Computed values

AlF4Ga3S4 (P3m1)
functional: PET-MAD-S 1.6+D3(BJ) (machine-learned potential)
atomic volume: 19 Å3/atom

Co4Ru2TaW (P4mm)
functional: r²SCAN
atomic volume: 13 Å3/atom

Al4GaIn3P8 (P3m1), germanium atom occupying an aluminum lattice site (GeAl) (site 2 of 4), 1/12 substitution
functional: r²SCAN+D3(BJ)
remark: doubtful
total spin magnetic moment of the cell: 0.250 Bohr magnetons
maximum atom-resolved spin moment: 0.039 Bohr magnetons

FrLiPo (P4/nmm)
functional: PET-MAD-S 1.6 (machine-learned potential)
stiffness matrix element C44: 4.78 GPa
Poisson's ratio νH in the Hill approximation: 0.277
polycrystalline longitudinal sound velocity: 1.804 km s⁻¹
transverse acoustic velocity vT in polycrystalline form: 1.002 km s⁻¹
elastic Debye temperature θD: 97.78 K

In3GaPSb3 (P1)
functional: LDA
calculated highest occupied to lowest unoccupied eigenvalue gap: 0.129 eV

AuLaS2 (010) (C2/m), film thickness 11.5 Å
functional: r²SCAN+D3(BJ)
electron affinity χ: 3.5 eV

Cu4Zn2Sn2TeS5Se2 (P1), close pair
functional: WC
calculated highest occupied to lowest unoccupied eigenvalue gap: 0.092 eV

Ba2O6RuSc (Fm-3m), lanthanum atom occupying a barium lattice site (LaBa), 1/6 substitution
functional: HSE
remark: not the ground state
ΔE_sub: -1.7 eV

Bi5S5SbTe4 (Cm)
functional: r²SCAN+D4
remark: doubtful
directionally averaged hole effective mass (harmonic mean): 1.210 m₀

S2Ti (I41/amd), carbon atom occupying a sulfur lattice site (CS), 1/16 substitution
functional: HSE
calculated highest occupied to lowest unoccupied eigenvalue gap: 0.000 eV

Si3Ge2Sn (I-4m2)
functional: GGA-PBEsol
formation energy: 0.1 eV per atom

Ag2In (P-62m)
functional: r²SCAN
remark: doubtful: the k-mesh, or the interpolation on it, may be too coarse
D(E) averaged from about 0.4 eV below to about 0.4 eV above EF: 0.269 states/eV per atom

YBiO4 (P2/c)
functional: LDA
average electron effective mass: 0.34 m₀

TiNiAl2 (P4/mmm), (110) surface, 8.0 Å film
functional: GGA-PBEsol
surface energy γ: 1.9 J m⁻²

As2GaInORb2 (Cm)
functional: r²SCAN
mean nearest-neighbour distance of In: 2.110 Å
mean nearest-neighbour distance of Ga: 1.867 Å

Mg6S5Se (C2/m), As substituting for Se, 1 in 6
functional: HSE
calculated width of the largest electronic gap close to EF: 1.801 eV
calculated highest occupied to lowest unoccupied eigenvalue gap: 0.895 eV
total spin magnetic moment of the cell: 1 Bohr magnetons
maximum atom-resolved spin moment: 0.440 Bohr magnetons